First-principles data

At the r2SCAN level, NaLi2F3 (I4/mmm) shows a calculated band gap of 8.21 eV.
According to GLLB-SC, orthorhombic Ge3Si3N8 (Imm2, #44) (+1.5% uniaxial deformation along [100]) has a calculated band gap of 3.71 eV.